Calculated properties

spinel Lu2CdSe4, at T = 300 K | r2SCAN+rVV10 | phonon frequency below which 50% of the heat is carried: 24 cm⁻¹ | phonon frequency below which 90% of the heat is carried: 67 cm⁻¹